[PBEsol ΔSCF on r2SCAN+rVV10 geometries] surface-hydroxylated anatase TiO2(001) (4.7 OH_t/nm²), surface Ti atom (bonded to 6 O; 1.4 Å below the adsorbate-free surface's top heavy atom) beside the adsorbed product of the step O-Ti(OEt)3* + H2O → O-Ti(OH)(OEt)2* + EtOH (earlier: Ti(OEt)4 monomer binds at O-H and loses OEt as EtOH), coverage 0.78 × 10¹⁴ cm⁻² (remark: its lab check passed, but had no case like this; the real surface's full reconstruction is left out; its calibration, in a metal, may not carry over; the product may have lower forms; less sure for a transition metal in a compound): Ti 2p3/2 BE (vs. E_vac of the adsorbate-free surface, one-point calibration to experiment) = 462.68 eV
[PBEsol ΔSCF on r2SCAN geometries] TiN(001)/a-ZrO2/TiN(001) (+5.2 O/nm²), Ti atom (bonded to 6 N at 1.78 to 2.40 Å; bonded to the added N; in the electrode's outer plane) at N on O's site (2.0 Å into the amorphous ZrO2 from the electrode's outer plane) in a stack (remark: atoms' shifts narrowly missed their lab check; one small model of the interface): Ti 2p3/2 BE (vs. EF, calibrated to one measured line) = 455.84 eV, Ti 2p CLS vs. the average BE in the defect-free electrode interior = 0.31 eV, initial-state contribution to the Ti 2p core-level shift relative to the mean line position inside the electrode without the defect = -0.24 eV, final-state contribution to the Ti 2p core-level shift relative to the mean line inside the electrode without the defect = 0.55 eV
[r2SCAN ΔSCF] Mo(110)/m-HfO2(010)/Mo(110) stack with 5.6 extra O atoms per nm², added Ti atom (bonded to 7 O at 1.92 to 2.32 Å; 3.2 Å into the monoclinic HfO2(010) from the electrode's outer plane) at Ti on Hf's site (3.2 Å into the monoclinic HfO2(010) from the electrode's outer plane) in a stack (remark: atoms' shifts narrowly missed their lab check; one small model of the interface; a final state screened by an electron from the metal, up to 1 eV under the poorly screened one; the oxide's binding energies are probably too high): Ti 2p3/2 BE (vs. EF, calibrated to one measured line) = 456.70 eV
[PBEsol ΔSCF on r2SCAN+rVV10 geometries] α-cristobalite SiO2(101) with OSiMe3 and OH coverages of 2.4 and 2.4 nm⁻², Ti atom (bonded to 4 F, and to O of the surface) of intact adsorbed TiF4, coverage 0.61 × 10¹⁴ cm⁻² (remark: its lab check passed, but had no case like this; one of several forms of this termination; its calibration, in a metal, may not carry over; less sure, as electrons probably drifted into a level that the hole pulls down; functionals disagree widely; less sure for a transition metal in a compound): Ti 2p3/2 BE (vs. E_vac of the adsorbate-free surface, one-point calibration to experiment) = 464.18 eV
[PBEsol ΔSCF on r2SCAN geometries] Ti3AlC–monoclinic HfO2–Ti3AlC junction with all three layers (001)-oriented, Ti atom (bonded to 1 H at 2.03 Å, 2 C at 2.10 to 2.11 Å and 2 Al at 2.80 to 2.96 Å; bonded to the added H; 4.1 Å into the electrode from the electrode's other outer plane) at interstitial H (4.1 Å into the electrode from the electrode's outer plane) in a stack (remark: atoms' shifts narrowly missed their lab check; one small model of the interface; the stack's own moments are left out): Ti 2p3/2 BE (vs. EF, calibrated to one measured line) = 454.63 eV, Ti 2p CLS vs. the average BE in the defect-free electrode interior = 0.04 eV, initial-state contribution to the Ti 2p core-level shift relative to the mean line position inside the electrode without the defect = 0.05 eV, final-state contribution to the Ti 2p core-level shift relative to the mean line inside the electrode without the defect = -0.01 eV
[PBEsol ΔSCF on r2SCAN+rVV10 geometries] pristine TiN (100) facet, surface Ti atom (bonded to 5 N, and to Cl of the adsorbate; 0.1 Å above the adsorbate-free surface's top heavy atom) beside the adsorbed product of the step TiCl4 → TiCl3* + Cl*, coverage 0.86 × 10¹⁴ cm⁻² (remark: its lab check passed, but had no case like this; not fully relaxed in its magnetic state; its calibration, in a metal, may not carry over; the product may have lower forms): Ti 2p3/2 binding energy (referenced to the Fermi level, calibrated to one measured line) = 455.24 eV
[RPBE ΔSCF on r2SCAN+rVV10 geometries] clean C54-TiSi2(001), surface Ti atom (bonded to 8 Si, and to C and Ru of the adsorbate; level with the adsorbate-free surface's top heavy atom; one of 2 alike) beside intact adsorbed RuCp2, coverage 0.64 × 10¹⁴ cm⁻² (remark: its lab check passed, but had no case like this; the thin slab distorts; the surface is metastable, as it has a lower form; partly dissociated, with a bond stretched by over 18%; its calibration, in a metal, may not carry over; a bond of the surface opens): Ti 2p3/2 binding energy (referenced to the Fermi level, calibrated to one measured line) = 453.99 eV
[PBEsol ΔSCF on r2SCAN geometries] TiN(001)/a-Al2O3/TiN(001) (+5.2 O/nm²), Ti atom (bonded to 5 N at 1.94 to 2.14 Å and 1 O at 2.17 Å; bonded to the added O; 2.2 Å into the electrode from the electrode's other outer plane) at O on N's site (4.3 Å into the electrode from the electrode's outer plane) in a stack (remark: atoms' shifts narrowly missed their lab check; one small model of the interface; the stack has a lower, rebuilt form): Ti 2p3/2 BE (vs. EF, calibrated to one measured line) = 455.70 eV, Ti 2p CLS vs. the average BE in the defect-free electrode interior = 0.21 eV, initial-state contribution to the Ti 2p core-level shift relative to the mean line position inside the electrode without the defect = 0.20 eV, final-state contribution to the Ti 2p core-level shift relative to the mean line inside the electrode without the defect = 0.01 eV
[HSE06 ΔSCF on r2SCAN+rVV10 geometries] am-InGaZnO4 with a surface OH concentration of 6.9 per nm², Ti atom (in C6H15O3Ti; bonded to 3 O, and to 2 O of the surface) of the adsorbed product of the step O-Ti(OiPr)3* + H2O → O-Ti(OH)(OiPr)2* + iPrOH (earlier: Ti(OiPr)4 binds at O-H and loses OiPr as iPrOH), coverage 0.86 × 10¹⁴ cm⁻² (remark: its lab check passed, but had no case like this; one small patch, and a learned potential made the glass; the surface is metastable, as it has a lower form; its calibration, in a metal, may not carry over; the product may have lower forms; less sure for a transition metal in a compound): Ti 2p3/2 BE (vs. E_vac of the adsorbate-free surface, one-point calibration to experiment) = 462.47 eV
[PBEsol ΔSCF on r2SCAN+rVV10 geometries] (-111)-oriented monoclinic HfO2 after surface hydroxylation (2.3 × 10¹⁴ terminal and 2.3 × 10¹⁴ bridging OH groups/cm²), Ti atom (bonded to 4 O, and to 2 O of the surface) of intact adsorbed Ti(OiPr)4, coverage 0.57 × 10¹⁴ cm⁻² (remark: its lab check passed, but had no case like this; its calibration, in a metal, may not carry over; less sure for a transition metal in a compound): Ti 2p3/2 BE (vs. E_vac of the adsorbate-free surface, one-point calibration to experiment) = 462.19 eV
[RPBE ΔSCF on r2SCAN+rVV10 geometries] pristine titanium (0001) substrate, surface Ti atom (bonded to 9 Ti, and to Co of the adsorbate; level with the adsorbate-free surface's top heavy atom) beside the adsorbed product of the step CoCp(CO)2 → Co(C5H5)(CO)* + CO*, coverage 0.84 × 10¹⁴ cm⁻² (remark: its lab check passed, but had no case like this; the product may have lower forms): Ti 2p3/2 binding energy (referenced to the Fermi level, calibrated to one measured line) = 453.66 eV, Ti 2p3/2 binding energy shift relative to the substrate peak = -0.08 eV
[r2SCAN ΔSCF on r2SCAN+rVV10 geometries] (OH + H)/Si(100)-(2×1) (one pair per dimer, all OH on one side of the row), Ti atom (in C4H12O4Ti; bonded to 4 O, and to O of the surface) of reacted Ti(OMe)4 (turned into C4H13O5Ti (with OH from the slab, on Si)), coverage 0.85 × 10¹⁴ cm⁻² (remark: its lab check passed, but had no case like this; the surface is metastable, as it has a lower form; its calibration, in a metal, may not carry over; other products may be lower; less sure, as electrons probably drifted into a level that the hole pulls down; less sure for a transition metal in a compound): Ti 2p3/2 BE (vs. E_vac of the adsorbate-free surface, one-point calibration to experiment) = 461.53 eV